compound  symmetry  system  functional  remark  static dielectric constant  expt.
ScAl4P3Se3  Pmm2, #25  -  r²SCAN+D3(BJ)-ATM  doubtful  9  -
MgLa2GeO6  C2/m, #12  -  r²SCAN  -  24  -
zinc-blende GaN  F-43m  -  r²SCAN+D4  -  10  static permittivity = 9.3 (zincblende)
SrAg2Te2  P-3m1, #164  -  r²SCAN  -  13  -
TiGeO4  I-4m2  -1.2% biaxial strain in the (110) plane  PBEsol  -  17  -
Al2O3  Pbcn, #60  -  r²SCAN+D4  -  11  Al2O3 (phase not stated): static permittivity = 9
Na6AsPS8  Pm, #6  -  PBEsol  -  6  -
6H-SiC  -  ε_biax = +3% in the (11-20) plane  r²SCAN  -  10  unstrained SiC (6H, P63mc): static permittivity = 9.66 (300 K)
Li2Cu2TiS4  I-42m  -  PBEsol  -  8  -
NaTlZnS2  C2/m, #12  in the unit cell of NaTlCdS2  PBEsol  doubtful  15  -
BeCd2ZnS4  R3m, #160  -  PBEsol  -  10  -
Ba2H3Br  P-3m1, #164  in the unit cell of Ba2H3I  r²SCAN  -  13  -